DFT results

MACE-MPA-0 (machine-learned potential) predicts that YCuO3 (space group Pnma) has a ΔHf of -2.2 eV atom⁻¹. Measurements on bulk Tl3AsSe3 (R3m) find a band gap of 1.3 eV. PBEsol predicts that the (11-20) surface of Tl3AsSe3 (space group R3m) (14.7 Å film) has a calculated minimum direct band gap of 0.860 eV. r2SCAN gives Cr on the vanadium site in 211 MAX phase V2AlC (1 out of 16) a ΔE_sub of 1.1 eV. PBEsol+U gives V substituting for Hf in Ba3Hf2O7 (space group I4/mmm) (1 in 4) (remark: doubtful) a total magnetic moment per cell of 1 μB. PBEsol gives the (110) surface of TiRh5Ga4 (space group P4/mmm) (8.3 Å film) a density of states N(E) averaged over approximately EF ± 0.2 eV of 0.510 states/eV per atom. EAM (force field) predicts that Fe2Pt2Ni3 (space group C2/m) has a G_VRH of 46.38 GPa, an aggregate Young's modulus Y (VRH) of 128.8 GPa, a Poisson's ratio (Hill) of 0.388, a polycrystalline longitudinal sound velocity of 4.303 km s⁻¹, a transverse sound velocity vt of the polycrystalline aggregate of 1.839 km s⁻¹ and an elastic-constant Debye temperature TD of 272.4 K. PBEsol predicts that Ca2CdBi2 (space group Cmc2_1, #36) has a calculated energy band gap of 0.0 eV. WC gives PtNiZn3 (space group C2/c) a density of states N(E) averaged over approximately EF ± 0.2 eV of 0.299 states/eV per atom.